DFT results

compound, case, method, remark, result
amorphous InGaZnO4, "O atom (bonded to 1 Ga and 3 Zn; 2.67 Å from the defect) at an O vacancy holding one H (charge -1; as H on metal; the missing O was bonded to 1 In, 1 Ga and 1 Zn; nearest metals Ga at 1.8 Å, Zn at 2.1 Å, In at 2.6 Å, Zn at 2.7 Å and Zn at 3.3 Å)", LAK on r²SCAN geometries, "such values missed their lab check; a learned potential made the glass; it may ionize in a larger cell; metals trap two of the electrons, and in HSE06 such forms are almost never as stable as charge +1; includes a lasting rearrangement of the glass; the sign means little, as η is near 1", ¹⁷O quadrupole coupling C_Q (eQV_zz/h) 2.27 MHz
α-cristobalite SiO2(101) with 4.9 single silanols per nm², "band of the O-H stretch of OH bonded to Si (2 modes per cell) at the reacting site before the step O-H* + SiMe2(NMe2)2 → O-SiMe(NMe2)2* + CH4, 1.6 nm² cell", DFT-PBEsol, such values missed their lab check in r2SCAN+rVV10, harmonic vibrational frequency (intensity-weighted average) 3588 cm^-1